When C40 niobium digermanide (0001) (film 6.8 angstroms in thickness) is calculated with PBE, the E_vac − E_F is 4.23 eV. When ScInN2 (110) (P4/mmm) (film 9.1 angstroms in thickness) is calculated with PBEsol, the electron affinity (EA) is 3.77 eV. We ran PBE on InAlS3 (10-10) (R-3) (film 3.7 angstroms in thickness) and found that its mean nearest-neighbour (NN) spacing is 2.348 Å, its z_max − z_min of the slab's atomic positions is 2.647 Å and its smallest interatomic separation is 2.255 Å. We ran PBE on CdSnSiGeO7 (P1) and found that its calculated band gap is 2.44 eV. We ran HSE03 on sulfur substituting for arsenic (6-fold site) in a sheet of arsenic telluride (1 in every 12 substituted) and found that its M_tot per cell is 1 μB and its largest single-site spin moment (m_max) is 0.192 μB. We ran PBE on YScTa2O8 (P1) (remark: doubtful: it includes the strain energy of another functional's geometry) and found that its energy of mixing ΔE_mix (reference states: YTaO4 and ScTaO4, both in space group P21) is 8.132 meV/atom. We ran optB86b-vdW on a (311) film of Al (about 11 Å thick, with Ag for the outermost Al) and found that its E_vac − E_F is 4.45 eV. We ran PBE on Sr2ZrTiO6 (I4/m) and found that its calculated band gap is 2.67 eV. When rutile tin dioxide (100) (film 4.8 angstroms in thickness) is calculated with HSE06@PBE, the calculated smallest direct gap is 3.428 eV. In experiments on bulk SnO2 (P42/mnm), the band gap is 3.6 eV (bulk). When BeZn2S2Se (11-20) (P3m1) (film 3.7 angstroms in thickness) is calculated with r2SCAN, the VBM depth below vacuum is 6.52 eV. When trigonal magnesium arsenide is calculated with LAK, the calculated maximum bandgap in the neighbourhood of the Fermi energy is 1.516 eV and the calculated energy gap between occupied and unoccupied states is 1.516 eV. Experiment gives Mg3As2 (cubic, Ia-3) a band gap of 2.6 eV. We ran LDA on a neutral C interstitial in W2MoN3 (P-6m2) (24-atom cell, from the pure elements) and found that its ΔE_f is 3.56 eV. When HfSnO4 (010) (Cmmm) (film 3.4 angstroms in thickness) is calculated with MACE-MPA-0 (machine-learned potential), the E_surf is 1.60 J/m². We ran PBEsol on monoclinic aluminum niobate (100) (C2/m) (film 5.8 angstroms in thickness) and found that its VBM depth below vacuum is 7.58 eV. When Hf3SSe5 (R3) is calculated with rSCAN (remark: doubtful: it includes the strain energy of another functional's geometry), the formation energy per atom is -1.60 eV per atom. We ran HSE06@PBE on a 2D form of gallium selenide and found that its VBM depth below vacuum is 6.29 eV.